When P substituted at the Ru position in non-crystalline Ru72B28 (average over sites) is calculated with PBEsol on r2SCAN geometries (remark: not checked against measurements; a learned potential made the glass; some hops end in hardly any well; only 2 sites gave a value; sites were chosen for an easy hop of the host's atom), the barrier to hop into a neighbouring Ru vacancy is 0.88 eV.

We ran r2SCAN on B substituted at the Ru position in non-crystalline Ru37Ta37N26 (average over sites) (remark: not checked against measurements; a learned potential made the glass; some hops don't start from their lowest state; only 2 sites gave a value; sites were chosen for an easy hop of the host's atom) and found that its barrier to hop into a neighbouring Ru vacancy is 1.02 eV.